- Zr₃GeO(100) surface (space group Cmcm), 3.5 Å film: DFT (PBEsol) specific surface energy 1.86 J m-2